Computed values

crystal  symmetry  case  method  remark  result
AuBr₃  P2₁/c  at the lattice parameters of AuCl₃  HSE06+D3(BJ)  doubtful  harmonic average of the effective mass of holes over crystal directions 1.141 m_0
Nb4Se3S5  Cm  Cm order with 50% unlike pairs  DFT (LDA)  -  electronic DOS in a window of about ±0.4 eV centered on the Fermi energy 0.547 states/eV per atom
FePt₆Cu  P4/mmm  -  BLYP  -  electronic DOS in a window of about ±0.2 eV centered on the Fermi energy 0.989 states/eV per atom; spin polarization near the Fermi level -10.53 %; largest local magnetic moment (spin contribution) 3.331 μ_B
FeCoPd₄Ni₁₀  C2/m  [010] axis strained by +1%, remaining dimensions unchanged  HSE03  -  computed E_g 0.0 eV
double perovskite Sr₂AlNbO₆  -  +2.25% biaxial strain parallel to (111)  DFT-r2SCAN  doubtful: the result may have an error that comes from the set-up or the analysis  harmonic average of the effective mass of holes over crystal directions 1.259 m_0
KH₂PO₃Te  Cm  -  DFT-PBEsol  without LO-TO splitting  highest phonon wavenumber at q = 0 (without LO–TO splitting) 2277 cm⁻¹
SrPd₅Ge₂  Immm  +3.6% equibiaxial strain in (001), other strain components zero  PET-OMat-S (machine-learned potential)  -  total energy per atom referenced to zero strain 31.06 meV/atom; average in-plane stress (tensile positive) 6.888 GPa
C₁₈H₁₈Cl₂N₂O₂  P1̄  -2% biaxial strain parallel to (010)  HSE06+D3(BJ)  -  computed E_g 3.8 eV